First-principles data

Task: estimate the r²SCAN result for ordered Hf$_{0.5}$Zr$_{0.5}$ (P$\bar{6}$m2).
Answer: imaginary part of the dielectric constant due to interband transitions at 3 eV 19 and imaginary part of the dielectric constant due to interband transitions at 5 eV 7.7

Q: What does r²SCAN give for LaMgRu2Ge2 (P4mm)?
A: The computed energy band gap is 0.00 eV.

Q: What does r²SCAN give for ThCr2Si2-type Co2P2Sm?
A: The bulk resistivity times mean free path along the axis where the product is largest is 18.7 ×10⁻¹⁶ Ω m².

Task: estimate the r²SCAN result for Zr2Ta2Ru (I4/mmm).
Answer: reflectivity at 450 nm 52 %, reflectivity at 550 nm 57 %, reflectivity at 633 nm 56 % and reflectivity at 650 nm 57 %